{"formula": "SnRh2Ca", "sg": "#225", "xc": "r2SCAN", "mean Bader atomic volume of calcium [Å3]": 11.0, "mean Bader atomic volume of rhodium [Å3]": 20.1, "mean Bader atomic volume of tin [Å3]": 18.6}
{"formula": "C10H14Cl2F5N3Ti", "sg": "#15", "xc": "r²SCAN+rVV10", "mean Bader atomic volume of nitrogen [Å3]": 12.8, "mean Bader atomic volume of hydrogen [Å3]": 6.0, "mean Bader atomic volume of titanium [Å3]": 9.0, "mean Bader atomic volume of carbon [Å3]": 8.1, "mean Bader atomic volume of chlorine [Å3]": 32.9, "mean Bader atomic volume of fluorine [Å3]": 15.7}
{"formula": "BiZr2Sc2Sb", "sg": "#107", "xc": "r2SCAN", "mean Bader atomic volume of scandium [Å3]": 13.5, "mean Bader atomic volume of zirconium [Å3]": 20.2, "mean Bader atomic volume of bismuth [Å3]": 37.9, "mean Bader atomic volume of antimony [Å3]": 36.7}
{"formula": "Zn(NO3)2·2H2O", "sg": "#14", "xc": "r²SCAN+rVV10", "mean Bader atomic volume of zinc [Å3]": 8.8, "mean Bader atomic volume of nitrogen [Å3]": 5.5, "mean Bader atomic volume of hydrogen [Å3]": 1.8, "mean Bader atomic volume of oxygen [Å3]": 13.9}
{"formula": "copper aluminate", "sg": "#8", "xc": "r²SCAN+U", "mean Bader atomic volume of copper [Å3]": 9.7, "mean Bader atomic volume of aluminum [Å3]": 3.3, "mean Bader atomic volume of oxygen [Å3]": 12.4}
{"formula": "Fe2(C2O4)(HPO4)2·4H2O", "sg": "#14", "xc": "r²SCAN+U+rVV10", "mean Bader atomic volume of iron [Å3]": 7.7, "mean Bader atomic volume of hydrogen [Å3]": 1.6, "mean Bader atomic volume of carbon [Å3]": 4.3, "mean Bader atomic volume of phosphorus [Å3]": 2.8, "mean Bader atomic volume of oxygen [Å3]": 15.7}
{"formula": "ScCuBaTe2Se", "sg": "#63", "xc": "r²SCAN+rVV10", "mean Bader atomic volume of barium [Å3]": 26.8, "mean Bader atomic volume of copper [Å3]": 14.8, "mean Bader atomic volume of scandium [Å3]": 11.6, "mean Bader atomic volume of tellurium [Å3]": 39.4, "mean Bader atomic volume of selenium [Å3]": 29.9}
{"formula": "C7H8O9PbS", "sg": "#2", "xc": "r²SCAN+rVV10", "mean Bader atomic volume of lead [Å3]": 21.9, "mean Bader atomic volume of hydrogen [Å3]": 2.7, "mean Bader atomic volume of carbon [Å3]": 8.7, "mean Bader atomic volume of oxygen [Å3]": 16.1, "mean Bader atomic volume of sulfur [Å3]": 5.2}